Computed values

We ran r2SCAN+rVV10 on C6H4N6 (P21/c) and found that its electron effective mass is 5.70 m_0.